Calculated properties

formula; symmetry; system; functional; remark; result
Ni10InSn5; Immm; -; HSE06 hybrid DFT; -; theoretical band gap 0.00 eV
BaSrBi4O8; Cm; -; HSE06+D3; doubtful: it relaxed to a cell whose proportions differ from the given one's by over 8%; volume per atom 20.0 Å^3/atom
RuRh2Pt6; C2/m; neutral Ru vacancy, 36-atom cell, from the pure elements; GGA-PBEsol; -; formation energy 0.72 eV
Nb2MoCN2; P3m1; Nb-site Hf (Hf_{Nb}) (next to 3 C and 3 N), 1 of 8 replaced; r2SCAN-L; doubtful: it includes the strain energy of another functional's geometry; substitution energy E_sub -0.06 eV